Task: estimate the WC result for the point defect S(N) in sinoite (Si2N2O) (substitution level 1/12) (remark: doubtful: it includes the strain energy of another functional's geometry).
Answer: substitution energy E_sub 4.69 eV

Task: estimate the PBE+D4 result for a sheet of Ga6Se3Te2S (remark: doubtful: it includes the strain energy of another functional's geometry).
Answer: mixing enthalpy ΔH_mix with respect to Ga2SeS and Ga2SeTe in the same 2D structure -10.28 meV/atom

Q: What does HSE06@PBE give for a (110) film of KCl (≈9 Å thick, K → Cs substitution at the outermost K sites)?
A: The calculated E_g is 5.07 eV.

Task: estimate the GGA-PBEsol result for a (100)-oriented surface of W3GeSi5 (space group Fmm2) (film thickness 6.8 Å).
Answer: work function φ 4.42 eV